Simulation summary

Compound, Case, Method, Remark, Result
amorphous In-Ga-Zn-O (In:Ga:Zn = 1:3:6), "O atom (neighbours Zn at 1.94 Å (which has 4 O), Zn at 1.96 Å (4 O), Zn at 1.97 Å (4 O), In at 2.36 Å (6 O)), defect-free, melt-quenched sample 8", r2SCAN, not checked against measurements; a learned potential made the glass, "O 1s binding energy shift in the initial-state approximation, relative to the O mean in the pristine film -0.29 eV"
amorphous In-Ga-Zn-O (In:Ga:Zn = 10:1:1), "O atom (bonded to 3 In and 1 Zn; 3.49 Å from the defect) at interstitial H (charge +1; as a hydroxyl; nearest metals Zn at 2.5 Å, In at 2.8 Å, In at 2.9 Å, In at 2.9 Å and In at 3.0 Å)", r2SCAN, "not checked against measurements; a learned potential made the glass; without the cell's charged background, about 0.2 eV higher per unit of positive charge; with the core hole its sign may differ", "O 1s binding energy shift in the initial-state approximation, relative to the O mean in the pristine film 0.25 eV; defect-induced initial-state shift in the O 1s binding energy of the same atom -0.03 eV"